With LAK on r2SCAN geometries, we obtain for a Ga atom (bonded to 4 O; 2.84 Å from the defect) at an O vacancy (charge +2; the missing O was bonded to 3 Ga; nearest metals Ga at 2.1 Å, Ga at 2.5 Å, Ga at 2.8 Å, Ga at 3.1 Å and Ga at 3.2 Å) in amorphous In-Ga oxide (In:Ga = 1:5) (remark: such values missed their lab check; a learned potential made the glass; the sign means little, as η is near 1) a ⁷¹Ga quadrupolar coupling constant C_Q of 13.7 MHz.
Calculations on a Ga atom (bonded to 6 O at 1.95 to 2.22 Å) in amorphous In-Ga-O with In:Ga = 1:2 (defect-free, melt-quenched sample 7) with r2SCAN with semicore states (remark: such values missed their lab check; a learned potential made the glass) yield a ⁷¹Ga quadrupolar coupling constant C_Q of 12.8 MHz.